First-principles data

| crystal | case | theory | remark | infrared intensity I⊥ (per cell, field perpendicular to the surface plane) [km/mol] |
|---|---|---|---|---|
| α-cristobalite SiO₂(101) with a single-silanol density of 4.9 nm⁻² | band of the antisymmetric C-H stretch of CH3 bonded to C (4 modes per cell) at the reacting site after the step O-H* + Ru(EtCp)(dmpd) → O-Ru(dmpd)* + EtCpH (dmpd = 2,4-dimethylpentadienyl), 1.6 nm² supercell | r2SCAN+rVV10 | not checked against measurements; the product may have lower forms | 4.9 |
| Si (001) (2×1 phase, H-capped elsewhere) | band of the antisymmetric Si-H stretch of SiH2 bonded to Cl and Si (one mode per cell) at the reacting site after the step SiH2Cl2(g) → SiH2Cl* + Cl* (at the two atoms of one dimer (bare Si and bare Si)), 2.4 nm² supercell | r2SCAN+rVV10 | not checked against measurements; the product may have lower forms | 3.1 |